DFT-PBE gives MnFePt [Fmm2] (-3% uniaxial strain along [001]) a length of lattice vector a of 3.848 Å, a b of 3.864 Å, a unit cell dimension c of 10.46 Å, a density of 13.07 g/cm3, a nearest-neighbor distance averaged over all atoms of 2.542 Å and a d$_{min}$(Fe–first shell) of 2.489 Å.

DFT-PBE predicts that TaBiV2O10 [Pm] has a length of lattice vector a of 3.999 Å, a b of 3.835 Å, a unit cell dimension c of 12.82 Å, a density of 5.506 g/cm3, a nearest-neighbor distance averaged over all atoms of 1.836 Å and a ∠(a, c) of the conventional cell of 90.21 °.